Computed values

2H-MoS2 (space group P63/mmc, #194), substitutional F impurity at the S site complexed with a substitutional N impurity at the S site, 2H, expt. lattice, q = 0, defect point group C_3v | DFT (r2SCAN) | interatomic distance d_N–Mo from the defect N, averaged over 3 adjacent Mo atoms: 1.974 Å | interatomic distance d_F–Mo from the defect F, averaged over 3 adjacent Mo atoms: 2.267 Å | total magnetic moment (spin contribution): 0 μB